Calculated properties

## Ta5Ti3C4 [P3m1, No. 156], uniaxial strain ∥ [0001]: -0.5%
DFT (PBEsol) results
remark: doubtful: the average over energy may be far from the value at the Fermi level itself, and can even change the other way
density of states within about 0.4 eV of the Fermi level: 0.620 states/eV per atom

## Cr2OTeBr2 [Pmm2]
rev-vdW-DF2 results
net moment: 1.08 μB/atom

## Mn3LuBa2O7 [Pmmm, No. 47]
r2SCAN meta-GGA results
net moment: 0.98 μB/atom

## Bi2ScSbS6 [R3m, No. 160]
PET-OMAD-S+D3(BJ) (machine-learned potential) results
bulk modulus: 46 GPa